DFT results

reaction 4/3 AlH3(N(CH3)3)(g) + MoBr4(g) → Mo(s) + 4/3 AlBr3(g) + 4/3 N(CH3)3(g) + 2 H2(g) by ωB97M(2) with measured sublimation enthalpies (remark: the same calculation in ωB97M-V missed its lab check) => enthalpy of reaction at 298 K -3.85 eV
conversion of Ru(CH2CHCHCH2)(CO)3(g) + 3/4 CH3CH2OH(g) to Ru(s) + 1/4 CH2CHCHCH2(g) + 3/4 CH3CHO(g) + 3 CH2CO(g) by ωB97M(2) with measured sublimation enthalpies (remark: the same calculation in ωB97M-V missed its lab check) => enthalpy of reaction at 298 K 3.75 eV
the reaction IrH(PF3)4(g) + 6 H2(g) + 11/3 NH3(g) → Ir(s) + 11/6 N2(g) + 4 PH3(g) + 12 HF(g) by ωB97M(2) with measured sublimation enthalpies (remark: the same calculation in ωB97M-V missed its lab check) => enthalpy of reaction at 298 K 10.60 eV
the reaction RhF6(g) + 2 NH3(g) → Rh(s) + N2(g) + 6 HF(g) by ωB97M-V with measured sublimation enthalpies (remark: this method missed its lab check) => enthalpy of reaction at 298 K -9.37 eV